Computed values

| crystal | case | method | remark | IR intensity per cell from the dynamic dipole normal to the surface [km/mol] |
|---|---|---|---|---|
| amorphous SiO2 with 4.1 OH per nm² | band of the O-H stretch of hydrogen-bonded OH bonded to Si (the 2nd highest in wavenumber of 3 such; one mode per cell) at the reacting site after the step O-H* + SiMe3(OMe) → O-SiMe2(OMe)* + CH4, 1.5 nm² cell | r2SCAN+rVV10 | not checked against measurements; one small patch, and a learned potential made the glass; the product may have lower forms | 0.7 |